DFT results

* amorphous InGaZnO4 of low density (5.24 g/cm³), O atom (neighbours Ga at 1.88 Å (which has 5 O), Zn at 1.88 Å (3 O), In at 2.13 Å (5 O); 2.53 Å from the defect) at an O vacancy holding two H (charge +1; as two H on metals; the missing O was bonded to 2 Ga and 2 Zn; nearest metals Ga at 1.8 Å, Zn at 2.1 Å, Ga at 2.7 Å, Zn at 3.0 Å and Zn at 3.6 Å): HSE06 on r²SCAN geometries (remark: a learned potential made the glass; the structure isn't a minimum in HSE06; this form is never the stable one in HSE06) net s spin on the atom (in its PAW sphere) 0.005 electrons, net p spin on the atom (in its PAW sphere) 0.165 electrons
* a-InGaZnO (In:Ga:Zn = 1:3:2), In atom (neighbours O at 2.06, 2.09, 2.22, 2.36 and 2.42 Å; nearest metal Zn at 2.93 Å; 2.07 Å from the defect) with the most spin in its sphere at an O vacancy (charge +1; the missing O was bonded to 2 In, 1 Ga and 1 Zn; nearest metals In at 2.1 Å, Zn at 2.2 Å, In at 2.4 Å, Ga at 3.0 Å and Zn at 3.1 Å): HSE06 on r²SCAN geometries (remark: a learned potential made the glass; this form is never the stable one in HSE06) net s spin on the atom (in its PAW sphere) 0.093 electrons, net p spin on the atom (in its PAW sphere) 0.048 electrons, net d spin on the atom (in its PAW sphere) 0.009 electrons
* a-GaZnO (Ga:Zn = 1:1), Ga atom (neighbours O at 1.88, 1.88 and 1.89 Å; nearest metal Zn at 2.94 Å; 1.81 Å from the defect) with the most spin in its sphere at an O vacancy (charge +1; the missing O was bonded to 2 Ga and 1 Zn; nearest metals Ga at 1.8 Å, Zn at 2.5 Å, Ga at 2.7 Å, Zn at 3.6 Å and Ga at 3.7 Å): LAK on r²SCAN geometries (remark: a learned potential made the glass; this form is never the stable one in HSE06) net s spin on the atom (in its PAW sphere) 0.178 electrons, net p spin on the atom (in its PAW sphere) 0.125 electrons, net d spin on the atom (in its PAW sphere) -0.003 electrons
* a-GaZnO (Ga:Zn = 1:2), O atom (neighbours Ga at 1.84 Å (which has 3 O), Zn at 1.88 Å (4 O), Zn at 1.88 Å (4 O); 3.22 Å from the defect) at an O vacancy holding one H (charge 0; as H on metal; the missing O was bonded to 3 Ga; nearest metals Ga at 1.7 Å, Ga at 1.9 Å, Ga at 2.1 Å, Zn at 2.6 Å and Zn at 3.4 Å): HSE06 on r²SCAN geometries (remark: a learned potential made the glass; it may ionize in a larger cell; this form is never the stable one in HSE06) net s spin on the atom (in its PAW sphere) 0.006 electrons, net p spin on the atom (in its PAW sphere) 0.054 electrons
* a-InZnO (In:Zn = 1:5), In atom (neighbours O at 2.08, 2.09, 2.09 and 2.11 Å; nearest metal Zn at 2.99 Å; 2.49 Å from the defect) at an O vacancy (charge +1; the missing O was bonded to 1 In and 4 Zn; nearest metals Zn at 2.0 Å, Zn at 2.0 Å, Zn at 2.0 Å, In at 2.5 Å and Zn at 2.7 Å): HSE06 on r²SCAN geometries (remark: a learned potential made the glass; it may ionize in a larger cell; this form is never the stable one in HSE06) net s spin on the atom (in its PAW sphere) 0.004 electrons, net p spin on the atom (in its PAW sphere) 0.003 electrons, net d spin on the atom (in its PAW sphere) 0.003 electrons
* amorphous In-Ga-Zn oxide (In:Ga:Zn = 2:3:1), In atom (neighbours O at 2.11, 2.12, 2.16, 2.16 and 2.21 Å; nearest metal Ga at 3.02 Å; 2.36 Å from the defect) at an O vacancy holding two H (charge +1; as H2; the missing O was bonded to 1 In, 2 Ga and 1 Zn; nearest metals Ga at 2.1 Å, Ga at 2.3 Å, In at 2.4 Å, Zn at 2.8 Å and Ga at 3.4 Å): HSE06 on r²SCAN geometries (remark: a learned potential made the glass; this form is never the stable one in HSE06) net s spin on the atom (in its PAW sphere) 0.019 electrons, net p spin on the atom (in its PAW sphere) 0.016 electrons, net d spin on the atom (in its PAW sphere) 0.007 electrons
* a-GaZnO (Ga:Zn = 2:1), Ga atom (neighbours O at 1.81, 1.84, 1.87 and 1.91 Å; nearest metal Zn at 2.77 Å; 4.71 Å from the defect) at an O vacancy (charge +1; the missing O was bonded to 2 Ga and 1 Zn; nearest metals Zn at 1.9 Å, Ga at 2.1 Å, Ga at 2.3 Å, Ga at 3.5 Å and Zn at 3.8 Å): HSE06 on r²SCAN geometries (remark: a learned potential made the glass; this form is never the stable one in HSE06) net s spin on the atom (in its PAW sphere) 0.002 electrons, net p spin on the atom (in its PAW sphere) 0.002 electrons, net d spin on the atom (in its PAW sphere) 0.001 electrons
* a-InZnO (In:Zn = 2:1), In atom (neighbours O at 2.11, 2.12, 2.16, 2.19, 2.19 and 2.32 Å; nearest metal Zn at 2.97 Å; 3.42 Å from the defect) at interstitial H (charge 0; as H on metal; nearest metals Zn at 1.7 Å, In at 2.1 Å, Zn at 3.0 Å, Zn at 3.3 Å and In at 3.4 Å): DFT (r2SCAN) (remark: a learned potential made the glass; the structure isn't a minimum in HSE06; this form is never the stable one in HSE06) net s spin on the atom (in its PAW sphere) -0.001 electrons, net p spin on the atom (in its PAW sphere) -0.001 electrons, net d spin on the atom (in its PAW sphere) 0.000 electrons
* Ga2O3 in the amorphous state, Ga atom (neighbours O at 1.87, 1.93, 1.96, 1.96 and 2.19 Å; nearest metal Ga at 2.96 Å; 4.47 Å from the defect) at an O vacancy holding two H (charge +1; as one H on metal and a hydroxyl; the missing O was bonded to 3 Ga; nearest metals Ga at 1.9 Å, Ga at 1.9 Å, Ga at 2.5 Å, Ga at 3.3 Å and Ga at 3.5 Å): LAK on r²SCAN geometries (remark: a learned potential made the glass; this form is never the stable one in HSE06) net s spin on the atom (in its PAW sphere) 0.004 electrons, net p spin on the atom (in its PAW sphere) 0.001 electrons, net d spin on the atom (in its PAW sphere) 0.001 electrons
* a-InGaZnO (In:Ga:Zn = 1:2:1), Zn atom (neighbours O at 1.94, 2.01, 2.05 and 2.19 Å; H at 1.78 Å; nearest metal Ga at 2.90 Å; 1.78 Å from the defect) at interstitial H (charge 0; as H on metal; nearest metals Zn at 1.8 Å, Ga at 2.2 Å, In at 3.2 Å, In at 3.3 Å and Ga at 3.3 Å): DFT (r2SCAN) (remark: a learned potential made the glass; the structure isn't a minimum in HSE06; this form is never the stable one in HSE06) net s spin on the atom (in its PAW sphere) -0.011 electrons, net p spin on the atom (in its PAW sphere) 0.005 electrons, net d spin on the atom (in its PAW sphere) 0.055 electrons
* amorphous In-Ga oxide (In:Ga = 1:5), Ga atom (neighbours O at 1.83, 1.83, 1.85 and 1.97 Å; nearest metal Ga at 3.04 Å; 4.5 Å from the defect) at an O vacancy holding two H (charge +1; as H2; the missing O was bonded to 3 Ga; nearest metals Ga at 2.2 Å, Ga at 2.2 Å, Ga at 2.5 Å, In at 3.5 Å and Ga at 3.7 Å): DFT (r2SCAN) (remark: a learned potential made the glass; it may ionize in a larger cell; this form is never the stable one in HSE06) net s spin on the atom (in its PAW sphere) 0.003 electrons, net p spin on the atom (in its PAW sphere) 0.002 electrons, net d spin on the atom (in its PAW sphere) 0.000 electrons
* a-InGaZnO (In:Ga:Zn = 2:1:2), In atom (neighbours O at 2.10, 2.11, 2.11, 2.14 and 2.28 Å; nearest metal Zn at 3.11 Å; 4.27 Å from the defect) at interstitial H (charge 0; as H on metal; nearest metals Zn at 1.7 Å, In at 2.0 Å, Zn at 3.1 Å, In at 3.2 Å and Ga at 3.3 Å): LAK on r²SCAN geometries (remark: a learned potential made the glass; the structure isn't a minimum in HSE06; this form is never the stable one in HSE06) net s spin on the atom (in its PAW sphere) -0.004 electrons, net p spin on the atom (in its PAW sphere) -0.003 electrons, net d spin on the atom (in its PAW sphere) 0.002 electrons